Computed values

Q: What does r2SCAN+rVV10 give for Sn$_2$CeK$_3$Se$_6$ (space group C2/m, #12)?
A: The states at the Fermi level per eV per atom of its element (Ce 5d) is 0.26, the states at the Fermi level per eV per atom of its element (Ce 4f) is 1.83, the states at the Fermi level per eV per atom of its element (Sn 5s) is 0.76, the states at the Fermi level per eV per atom of its element (Sn 5p) is 0.017 and the states at the Fermi level per eV per atom of its element (Se 4p) is 0.47.